Simulation summary

| crystal | space group | functional | remark | magnetic moment [μ_B/atom] |
|---|---|---|---|---|
| Nb2Rh2B3 (niobium rhodium boride) | C2/m | r²SCAN | - | 0.00 |
| Gd3YHf3O11 (gadolinium yttrium hafnium oxide) | P1 | r²SCAN | the magnetic order is undecided | 0.39 |
| InThMo2N5 (indium thorium molybdenum nitride) | P2 | r²SCAN | - | 0.00 |
| MnFeSi5 (manganese iron silicide) | Cmmm | r²SCAN | - | 0.00 |